Computed values

1. gas-phase reaction PH2(CF3) → PH2 + CF3: CCSD(T)//PBE0-D3(BJ) bond dissociation energy at 298 K (as an enthalpy) 299.6 kJ mol⁻¹
2. gas-phase reaction ScCl2(NEtMe) → ScCl2 + NEtMe: CCSD(T)//PBE0-D3(BJ) (remark: not checked against measurements) bond dissociation energy at 298 K (as an enthalpy) 387.2 kJ mol⁻¹